First-principles data

SCAN+rVV10 gives Mg2Ta2O7 in C2/m an E_f of -3.10 eV atom⁻¹.